Calculated properties

The (010) facet of Cs2PdS2 (cesium palladium sulfide) (Cmc21) (12.5 Å thick layer) was studied in HSE06 hybrid DFT, where its specific surface energy equals 0.4 J/m2. The (11-20) facet of Mg2CaAsSb (P3m1) (9.0 Å thick layer) was studied in HSEsol, where its calculated energy gap equals 1.7 eV. Within DFT-LDA, a substitutional Zn impurity at the Al site (site 2 of 2) in TaCo4Al3 intermetallic (I4/mmm) (substitution level 1/12) (remark: doubtful: it includes the strain energy of another functional's geometry) is found to have a substitution energy of 1.0 eV. Within HSE06 hybrid DFT, S substituting for Se in BaSrSe2O6 (R-3) (1 in 8) is found to have a unit-cell parameter a of 5.826 angstrom, a lattice parameter c of 18.39 angstrom, a mean distance between the dopant and its 3 nearest neighbours of 1.529 angstrom and a volume change per atom of -0.680 %.